DFT-r2SCAN predicts that Rb2PaPuO6 [P4/mmm] has a formation energy per atom of -3.04 eV atom⁻¹.
DFT-r2SCAN predicts that Ni5GaP [P4/mmm] has a formation energy per atom of -0.45 eV atom⁻¹.
DFT-r2SCAN predicts that Mg5Au4In [P4/mmm] has a formation energy per atom of -0.52 eV atom⁻¹.
DFT-r2SCAN predicts that Ba8In2Si [C2/m] has a formation energy per atom of -0.35 eV atom⁻¹.
DFT-r2SCAN gives Cu3Ti3NbO12 [R-3] a formation energy per atom of -2.30 eV atom⁻¹.
DFT-r2SCAN gives SrMgPd5P2 [P4/mmm] a formation energy per atom of -0.81 eV atom⁻¹.
DFT-r2SCAN gives Ag5MnSe5 [C2/m] a formation energy per atom of -0.22 eV atom⁻¹.
DFT-r2SCAN gives MgPd8Al2 [Immm] a formation energy per atom of -0.60 eV atom⁻¹.
r2SCAN+U predicts that TlMg4Mn6O15 [R32] has a formation energy per atom of -2.27 eV atom⁻¹.
DFT-r2SCAN gives Nb10Si3B3 [Fmm2] a formation energy per atom of -0.72 eV atom⁻¹.
r2SCAN+U+rVV10 gives Cs2KCoCl6 [Immm] a formation energy per atom of -1.69 eV atom⁻¹.
DFT-r2SCAN gives Ca5MnP4 [Cm] a formation energy per atom of -1.21 eV atom⁻¹.
DFT-r2SCAN gives CaYS2 [P4/mmm] a formation energy per atom of -2.35 eV atom⁻¹.
DFT-r2SCAN predicts that Co2GaAl [P4/mmm] has a formation energy per atom of -0.37 eV atom⁻¹.
DFT-r2SCAN predicts that CsPaMoO6 [Imma] has a formation energy per atom of -2.79 eV atom⁻¹.
r2SCAN+U gives V5O12 [C2] a formation energy per atom of -2.22 eV atom⁻¹.